First-principles data

| Crystal | Case | Method | Remark | one third of the trace of the optical dielectric tensor |
|---|---|---|---|---|
| (Al,Ga):ZrO₂, tetragonal P42/nmc, 6.25% Al plus 6.25% Ga cation-site substitution with compensating vacancies on 3.12% of O sites | stress-free, one quasi-random Zr28Al2Ga2O62 cell | GGA-PBEsol | not checked against measurements; the tetragonal cell is distorted, and is tetragonal only on average | 5.31 |